formula  symmetry  method  result
orthorhombic K5TaO4Cl2  #38  r2SCAN  m_e* along b 0.56 m0; electron effective mass along the a axis 0.57 m0; electron m* (∥ c) 0.57 m0
monoclinic CrMnSi2  #4  r2SCAN  elastic stiffness C46 3.1 GPa
MgPd2Al3  P6/mmm  r2SCAN  Im ε_inter at ħω = 0.5 eV 75; Im ε_inter at ħω = 0.75 eV 55; Im ε_inter at ħω = 1 eV 52; Im ε_inter at ħω = 1.25 eV 44; Im ε_inter at ħω = 1.5 eV 38; Im ε_inter at ħω = 2 eV 16
Ti3CSbN  P-3m1  r2SCAN  V_zz at the N nucleus -0.12 ×10²¹ V/m²; η of the EFG at N 0.00; N quadrupolar coupling magnitude 0.060 MHz; highest-frequency N NQR line 0.045 MHz
La2ZnPtO6  C2/m  r2SCAN  hull distance 12 meV per atom; cohesive energy per atom 5.65 eV atom⁻¹; density ρ 8.39 g/cc; spin-orbit-corrected formation energy per atom -2.456 eV atom⁻¹
hexagonal Ta2NbB6  #191  r2SCAN  Im ε_inter at ħω = 0.5 eV 57; Im ε_inter at ħω = 0.75 eV 30; Im ε_inter at ħω = 1 eV 23; Im ε_inter at ħω = 1.25 eV 18; Im ε_inter at ħω = 1.5 eV 17; Im ε_inter at ħω = 2 eV 17
tetragonal CaRh2SiP  #107  r2SCAN  number of electrons in occupied 4d states per Rh atom 8.4; Rh 4d-band center vs. E_F (occupied states) -3.52 eV; number of electrons in occupied 3p states per Si atom 2.9; Si 3p-band center vs. E_F (occupied states) -4.25 eV; number of electrons in occupied 3p states per P atom 3.8; P 3p-band center vs. E_F (occupied states) -4.93 eV
hexagonal Ce2Ni12As7  #174  r2SCAN  partial DOS of Ce 5d states at E_F per eV and Ce atom 0.39; partial DOS of Ce 4f states at E_F per eV and Ce atom 1.60; partial DOS of Ni 3d states at E_F per eV and Ni atom 0.53; partial DOS of As 4s states at E_F per eV and As atom 0.020; partial DOS of As 4p states at E_F per eV and As atom 0.25